Simulation summary

[PET-MAD-S 1.6 (machine-learned potential)] Al2Cu2Ag3 [R3m, no. 160]: bulk modulus K = 99 GPa
[PBEsol] Ag3TeSeS2F [Cm, no. 8]: effective mass of electrons = 0.43 m_e
[mBEEF] Y6ScGaN8 [R-3m], neutral N vacancy (site 4 of 4), 48-atom cell, from the pure elements (remark: doubtful: it includes the strain energy of another functional's geometry): defect formation enthalpy ΔH_f = 3.78 eV
[r²SCAN] YbLiO2, (001)-oriented slab, thickness ~7 Å, Er replacing the outermost Yb atoms (remark: doubtful: the cell isn't fully relaxed; 4f moments left out): net magnetic moment μ = 0.50 μB/atom
[HSE06] Cs2TcF6 [P-3m1], (11-20) surface, 9.3 Å film: calculated band gap = 0.00 eV
[HSE06+D3(BJ)] In2Sb2Te5S [Cm, no. 8]: formation energy from the elements = -0.28 eV atom⁻¹
[HSEsol] Ni2LaBaAs2 [P-3m1, no. 164], (11-20) face, 4.1 Å thin film (remark: doubtful: it includes the strain energy of another functional's geometry): γ_surf = 1.08 J m-2
[r²SCAN] SnAu2Sb2 [R-3m, no. 166]: formation energy from the elements = -0.04 eV atom⁻¹
[r²SCAN] Ga2ZnPdSc4 [R-3m, no. 166], (11-20) face, 4.7 Å thin film: DOS near E_F (about ±0.2 eV) = 0.794 states/eV per atom
[SevenNet-l3i5 (machine-learned potential)] Nb3TaSr4O14 [Amm2, no. 38]: volume per atom = 14.6 Å³ per atom
[HSE06] RuTa3 [Fm-3m, no. 225], (110) face, 9.0 Å thin film: DOS near E_F (about ±0.2 eV) = 0.677 states/eV per atom
[HSE06] VY2AsO8 [I-4m2, no. 119], (100) face, 3.5 Å thin film: calculated E_g^dir = 5.425 eV
[PBEsol] SnTi3C [P4/mbm, no. 127]: elastic tensor component C33 = 220.9 GPa, elastic tensor component C44 = 38.82 GPa, Hill-averaged Poisson ratio = 0.353, polycrystalline P-wave velocity = 6.148 km/s, aggregate shear-wave velocity V_S = 2.932 km/s, Debye temperature from elastic constants = 400.1 K
[PBEsol+D3(BJ)] ZnCd4Se2S3 [P1, no. 1]: effective mass of electrons = 0.10 m_e
[PBEsol] HCoO2 [R-3m], (10-10) surface, 4.9 Å film: work function = 6.15 eV
[PBEsol] Sn2Zn2Y [Cmcm, no. 63]: formation energy from the elements = -0.42 eV atom⁻¹